DFT results

According to r²SCAN, O vacancy decorated with 2 F atoms near the amorphous HfO2/amorphous InGa3Zn2O8 interface (2.0 angstroms inside the HfO2 (amorphous) from interface 1) (remark: one site in one model; includes a wider rearrangement of the stack; a lower state of another sort isn't counted; a lower structure may be missing; not checked against measurements) has an energy gained by binding 2 separate interstitial F atoms from 4.0 Å into a-HfO2 (positive if bound), E_F at the top of the a-InGa3Zn2O8 valence band of 1.84 eV.